r²SCAN run on HfTiSSe₃, neutral titanium vacancy (VTi) in a sheet, 36-atom supercell, elemental reference states finished: formation energy = 6.0 eV
LDA run on anti-B-sesquioxide-type Mg₃N₂ [C2/m, monoclinic], neutral magnesium vacancy (VMg) (site 4 of 5), supercell size: 45 atoms, chemical potential limit: Mg-rich (remark: doubtful: it includes the strain energy of another functional's geometry) finished: formation energy = 5.0 eV
PET-MAD-S 1.6+D3(BJ) (machine-learned potential) run on InAl5N5P [Cm], neutral Li interstitial, 36-atom cell, from the pure elements finished: formation energy = 0.3 eV
MACE-MPA-0 (machine-learned potential) run on Nb2CuCS2 [P3m1], neutral Cu-on-S antisite (6-fold site), 24-atom cell, from the pure elements finished: formation energy = 2.6 eV